cubic TaNbW$_{2}$ in F$\bar{4}$3m by r2SCAN → DOS within ~0.4 eV of E$_{F}$ 0.711 states/eV per atom
tetragonal Zn$_{2}$AlTe$_{4}$ in P$\bar{4}$2m, point defect $\mathrm{Ni_{Zn}}$, 1-in-8 replacement by LDA → DOS within ~0.4 eV of E$_{F}$ 0.506 states/eV per atom
tetragonal YZr$_{2}$Pt$_{9}$ in P4/mmm, point defect $\mathrm{Nb_{Zr}}$, 1-in-4 replacement by r2SCAN → DOS within ~0.4 eV of E$_{F}$ 0.241 states/eV per atom
tetragonal SrPdAuSi$_{2}$ in I$\bar{4}$m2, point defect $\mathrm{Ga_{Si}}$, 1-in-10 replacement by vdW-DF2 → DOS within ~0.4 eV of E$_{F}$ 0.470 states/eV per atom
monoclinic La$_{2}$Zn$_{2}$In$_{3}$ in P2$_{1}$/m, point defect $\mathrm{Al_{Zn}}$, 1-in-8 replacement by r2SCAN+D4 (remark: doubtful: the average over energy may be far from the value at the Fermi level itself, and can even change the other way) → DOS within ~0.4 eV of E$_{F}$ 0.379 states/eV per atom
tetragonal SrCuO$_{2}$, point defect $\mathrm{Si_{Cu}}$, 25% Si-doped by WC → DOS within ~0.4 eV of E$_{F}$ 0.493 states/eV per atom
monoclinic In$_{3}$AlN$_{3}$As in Pm by PBEsol → DOS within ~0.4 eV of E$_{F}$ 0.152 states/eV per atom
orthorhombic Nb$_{12}$MoAl$_{3}$ in Pmmm, neutral point defect $\mathrm{Vac_{Nb}}$ (site 1 of 5), supercell of 32 atoms by r2SCAN → DOS within ~0.4 eV of E$_{F}$ 0.989 states/eV per atom